## orthorhombic Mg1 O2 Sn1 [Imma, No. 74]
PBE+D3(BJ) results
calculated band gap: 1.6 eV

## orthorhombic C1 Ge2 Si1 [Pmm2, No. 25], +2% uniaxial strain along [010]
RPBE results
DOS within ~0.2 eV of E_F: 0.218 states/eV per atom
mean carrier speed at the Fermi energy: 8.978 10⁵ m/s

## monoclinic ordered W0.75Mo0.25Si2 [C2/m, No. 12], at 2.5 GPa
GGA-PBE results
volume per atom: 14 Å3/atom

## orthorhombic Bi2 Hf1 O6 Pb1 [Pmm2, No. 25]
TPSS results
remark: doubtful: it includes the strain energy of another functional's geometry
ΔE_f: -1.7 eV/atom

## rhombohedral Al4 Ni1 Pt3 [R3, No. 146], +1% biaxial strain in the (0001) plane
r²SCAN results
lowest q = 0 optical phonon frequency ν_opt (minus sign if imaginary): 93.01 cm⁻¹

## orthorhombic Ba2 Ca1 Cr2 O7 [Cmcm, No. 63]
PBE+U results
largest atomic spin magnetic moment: 2.090 Bohr magnetons

## monoclinic Ga1 In1 O3 [Cm, No. 8], -2% uniaxial strain along [010]
GGA-PBEsol results
calculated band gap: 1.2 eV
measured: unstrained Ga1 In1 O3 (β-Ga2O3 type, C2/m): band gap 3.3 eV (approximate)

## orthorhombic ordered W0.5Mo0.5O3 [Pmm2, No. 25], +1.2% biaxial strain in the (001) plane
GGA-PBEsol results
remark: doubtful: the gap is so narrow that the bands may be crossed or inverted
calculated min. direct gap: 0.549 eV

## tetragonal ordered Ga2P0.5Sb0.5Bi [I-42m, No. 121], +4.5% uniaxial strain along [001]
PET-MAD-S 1.6 (machine-learned potential) results
strain energy per atom: 9.486 meV atom⁻¹
axial stress under uniaxial loading (tensile positive): 2.468 GPa

## PtCu4 [Immm], +2.4% biaxial strain in the (001) plane, other dimensions held
GGA-PBEsol results
DOS within ~0.2 eV of E_F: 0.369 states/eV per atom
strain energy per atom: 16.57 meV atom⁻¹
avg. in-plane stress (+ = tension): 8.509 GPa

## NiAs-type titanium monoantimonide, +2% uniaxial strain along [0001]
DFT-LDA results
DOS within ~0.2 eV of E_F: 0.942 states/eV per atom
mean carrier speed at the Fermi energy: 2.540 10⁵ m/s
strain energy per atom: 2.158 meV atom⁻¹
axial stress under uniaxial loading (tensile positive): 1.333 GPa

## monoclinic Cd1 Fe1 Se2 [Cm, No. 8], +4.5% shear strain between [001] and [010]
GGA-PBEsol results
mean nearest-neighbour (NN) spacing: 2.447 Å
shortest Se–neighbor distance in the first coordination shell: 2.394 Å
longest Se–X distance (X = first-shell neighbor): 2.628 Å